Calculated properties

LuFeSi (space group No. 139) by hybrid DFT (HSE06) (remark: doubtful: it relaxed to a cell whose proportions differ from the given one's by over 8%) => energy of formation -0.53 eV per atom
BaTiP2 (space group No. 166) by hybrid DFT (HSE06) => volume 22.5 Å³ per atom
YIr3Si2 (space group No. 191) by DFT-LDA => density of states within about 0.2 eV of the Fermi level 0.306 states/eV per atom
Na2MnF6 (space group No. 162), FM state by WC => volume 12.7 Å³ per atom